{"compound": "wurtzite AlN", "space_group": "P63mc", "system": "Si on Al's site next to Zr on Al's site, charge 0, spin 1, about C1 symmetry, nucleus: Al with 4 N at 1.84 to 1.90 Å, 3.22 Å from the atom with the most spin", "method": "DD-PBE0 on HSE06 geometries", "²⁷Al quadrupolar coupling constant [MHz]": -2.99, "spin density integrated over the atom's Voronoi cell [electrons]": 0.015}
{"compound": "alpha-aluminum oxide", "system": "Ge incorporated on the Al sublattice next to Ca incorporated on the Al sublattice, charge +2, spin 1, about C1 symmetry, nucleus: Al with 6 O at 1.80 to 2.15 Å, 5.86 Å from the atom with the most spin", "method": "DD-PBE0 on HSE06 geometries", "²⁷Al quadrupolar coupling constant [MHz]": -7.06, "spin density integrated over the atom's Voronoi cell [electrons]": -0.008}